{"compound": "ordered Sr0.5Ca0.5F2", "space_group": "P4/mmm, No. 123", "system": "Ca-site Bi, substitution level 1/4", "method": "PET-OMat-S (machine-learned potential)", "substitution energy [eV]": 6.87}
{"compound": "Cu2InAlO4", "space_group": "P-3m1, No. 164", "system": "neutral O vacancy (next to 3 Al and 1 Cu), 32-site supercell", "method": "PBE", "mean outward shift of the defect site's first shell of neighbours [Å]": -0.098, "largest shift of a host atom [Å]": 0.460}
{"compound": "spinel GeFe2O4", "system": "neutral Ge vacancy, 28-site supercell", "method": "PBEsol", "mean outward shift of the defect site's first shell of neighbours [Å]": 0.256, "largest shift of a host atom [Å]": 0.257}
{"compound": "TaNbC", "space_group": "P3m1, No. 156", "system": "neutral Ta self-interstitial, 27-site supercell", "method": "r2SCAN", "largest shift of a host atom [Å]": 0.271}
{"compound": "ordered Sn0.25Si0.75", "space_group": "Fmm2, No. 42", "system": "(010) surface, hydrogen-terminated film, 9.6 Å thick", "method": "rSCAN", "ionization energy [eV]": 4.70}
{"compound": "TaVMoO8", "system": "atomically thin sheet", "method": "PBE", "remark": "doubtful", "ionization energy [eV]": 8.87}
{"compound": "Zr2SiGe", "space_group": "P21/m", "system": "(010) surface, 7.7 Å film", "method": "r2SCAN", "density of states within about 0.2 eV of the Fermi level [states/eV per atom]": 0.453}
{"compound": "Mg3ZnGe4O12", "space_group": "C2", "method": "rigid-ion Morse (force field)", "volume [Å³/atom]": 11.4}
{"compound": "ordered Cs0.75Rb0.25Au", "space_group": "Im-3m, No. 229", "method": "LDA", "volume [Å³/atom]": 32.6}
{"compound": "calcite-type iron(III) borate", "measured": "ordered moment = 4.7 μB (for Fe, 77 K)", "method": "PBEsol", "largest spin moment on one atom [μB]": 3.622}
{"compound": "AlCu", "space_group": "R-3m, No. 166", "system": "(10-10) surface, 5.6-Å-thick slab", "method": "PBEsol", "surface energy [J/m2]": 1.24}
{"compound": "C49 titanium disilicide", "system": "(001) surface, 3.6-Å-thick slab", "method": "PBEsol", "remark": "doubtful: it includes the strain energy of another functional's geometry", "surface energy [J/m2]": 2.03}
{"compound": "Si7Ge6Sn", "space_group": "Cm, No. 8", "system": "Si-site B (site 6 of 7), substitution level 1/21", "method": "PBE", "lattice constant a [Å]": 6.888, "lattice constant b [Å]": 3.977, "lattice constant c [Å]": 22.93, "mean distance from the doped site to its 4 nearest neighbours [Å]": 2.165, "change in volume per atom [%]": -2.123}
{"compound": "AsSbCl3I3", "system": "atomically thin sheet", "method": "r2SCAN", "remark": "doubtful", "electron affinity [eV]": 3.86}
{"compound": "rhombohedral germanium(II) selenide", "system": "atomically thin sheet, 2 ML", "method": "rev-vdW-DF2", "mean distance to the nearest neighbour [Å]": 2.563, "height between the outermost atoms [Å]": 5.862, "mean spacing of the layers [Å]": 4.428}
{"compound": "PbFCl-type BaFCl", "system": "(100) surface, 8.7-Å-thick slab", "method": "PBEsol", "electron affinity [eV]": 1.15}
{"compound": "Ni6GaSn", "space_group": "P-6m2, No. 187", "system": "neutral Ni vacancy (site 1 of 2), vs. pure elements, 24 atoms/cell", "method": "PBE", "defect formation energy [eV]": 0.96}
{"compound": "ordered In0.2Ga0.8As", "space_group": "R3m, No. 160", "system": "(11-20) surface, 4.1-Å-thick slab", "method": "LDA", "ionization energy [eV]": 5.27}
{"compound": "B2NP", "space_group": "P3m1, No. 156", "method": "r2SCAN", "calculated band gap [eV]": 0.46}
{"compound": "Sr2CuO4", "system": "(001) film, about 12 Å thick (on the ordered crystal's own axes), with Ba for the outermost Sr", "method": "LDA", "work function [eV]": 3.50}
{"compound": "ordered Ge1.5Si1.5N4", "space_group": "Imm2, No. 44", "system": "Si-site B (6-fold site), substitution level 1/6", "method": "PBE", "net spin moment of the cell [μB]": 0.998, "largest spin moment on one atom [μB]": 0.282}
{"compound": "rock-salt aluminium arsenide", "system": "(001) surface, 10.5-Å-thick slab", "method": "PBEsol", "surface energy [J/m2]": 0.47}
{"compound": "Y3LuO6", "space_group": "Cm, No. 8", "method": "MACE-MPA-0 (machine-learned potential)", "volume [Å³/atom]": 13.6}
{"compound": "zinc-blende gallium(III) antimonide", "system": "(110) surface, 17.6-Å-thick slab", "measured": "ionisation energy = 4.76 eV (single crystal, (110) face, photoelectric threshold)", "method": "PBE+rVV10L", "ionization energy [eV]": 4.47}